compound  system  theory  remark  result
gaseous TaI5  name: tantalum pentaiodide  r2SCAN-D4//ωB97X-D3(BJ)  not checked against measurements; includes a large, rough spin-orbit shift  vertical ionization energy 8.18 eV
a-Si₃N₄ surface at coverages of 4.3 nm⁻² for NH₂ and 4.3 nm⁻² for NH  C atom (in C2H4; bonded to 2 H and C, and to Si of the surface) of reacted C2H4 (inserted into a surface Si-N bond), adsorbed at a surface density of 0.86 × 10¹⁴ per cm²  HSE06 ΔSCF on r2SCAN+rVV10 geometries  not checked against measurements; one small patch, and a learned potential made the glass; the surface is metastable, as it has a lower form; other products may be lower  chemical shift ΔE_b of the carbon 1s binding energy relative to carbon bonded to 2 hydrogen atoms and to carbon in C₂H₄ vapour -2.88 eV
gas-phase dissociative electron attachment e⁻ + Hf(NMe2)(OH) → Hf(OH)⁻ + NMe2  -  B2GP-PLYP-D3(BJ)//ωB97X-D3(BJ)  not checked against measurements  thermodynamic threshold energy at 0 K 4.16 eV
Si–Sn bond oxidation in SiF₃-SnH₃ (SiGeSn cluster model) by aqueous H₂O₂  3 more waters included explicitly, 1 mol dm⁻³ etchant, oxidation proceeds stepwise  ωB97M-V/SMD//B3LYP-D4  this method missed its lab check  ΔG of the reactant complex vs. separated reactants (25 °C) 26.3 kJ/mol; G(TS1) − G(separated reactants) for Si–O bond formation with H transfer at 25 °C 36.9 kJ/mol; ΔG(INT) vs. separated reactants (adduct, 25 °C) 28.5 kJ/mol; ΔG(TS2) vs. separated reactants (Sn–O forming, Si–Sn and O–O breaking, H transfer, 25 °C) 72.0 kJ/mol; Gibbs free energy change from the separated reactants to the product complex at 25 °C -460.7 kJ/mol